Task: estimate the r2SCAN+rVV10 with HSE06 band edges result for the scheelite-type SrZnF4(001)/cubic AlAs(110) heterojunction.
Answer: valence band offset ΔE_v (positive if lower in the substrate) -5.30 eV and conduction band offset ΔE_c (positive if lower in the substrate) 0.38 eV